When adsorbed cyclo[C(C(C)(CH2))CH(O)CHC(C)CHCH] on the Ru(0001) surface is calculated with RPBE//rev-vdW-DF2 (remark: the same calculation in rev-vdW-DF2 missed its lab check), the formation energy referenced to gas-phase CH4, H2O and H2 is 13.94 eV.